Simulation summary

CuPd₂Sc₃ in P4/mmm, tetragonal
functional: r²SCAN
bulk resistivity at room temperature: 15.6 μΩ cm

NbRu₆Ti in P4/mmm, tetragonal
functional: GGA-PBEsol
bulk resistivity at room temperature: 22.0 μΩ cm

MgLa2 in I4/mmm
functional: GGA-PBEsol
bulk resistivity at room temperature: 64.8 μΩ cm

CuTa in Pmmn, orthorhombic
functional: GGA-PBEsol
bulk resistivity at room temperature: 22.2 μΩ cm

Hf₃N₂S₂Zr in P3m1, trigonal
functional: r²SCAN
bulk resistivity at room temperature: 33.4 μΩ cm

ZrNiCuAl in P-6m2
functional: GGA-PBEsol
bulk resistivity at room temperature: 48.2 μΩ cm

CoNi₃Si₈ in Pm-3m, cubic, -2.25% uniaxial strain along [110], other dimensions held
functional: GGA-PBEsol
bulk resistivity at room temperature: 8.1 μΩ cm

AlAsGaN in P3m1, trigonal, at 3 GPa
functional: r²SCAN
bulk resistivity at room temperature: 45.9 μΩ cm

Mg₆SrY in P4/mmm, tetragonal
functional: r²SCAN
bulk resistivity at room temperature: 20.1 μΩ cm

IrMo₂Rh in I4/mmm, tetragonal
functional: GGA-PBEsol
bulk resistivity at room temperature: 6.7 μΩ cm

Pt2PdSn in P4/mmm
functional: GGA-PBEsol
bulk resistivity at room temperature: 30.3 μΩ cm

InNSc₂Zn in P4/mmm, tetragonal
functional: r²SCAN
bulk resistivity at room temperature: 55.9 μΩ cm

Ta2AgAl in I4/mmm
functional: GGA-PBEsol
bulk resistivity at room temperature: 14.6 μΩ cm

IrRuSi₂Zr in I-4m2, tetragonal
functional: GGA-PBEsol
bulk resistivity at room temperature: 22.7 μΩ cm

GaSc₂Si₂ in P4/mbm, tetragonal
functional: GGA-PBEsol
bulk resistivity at room temperature: 26.2 μΩ cm

CNNbTi in P-6m2, hexagonal
functional: r²SCAN
bulk resistivity at room temperature: 49.4 μΩ cm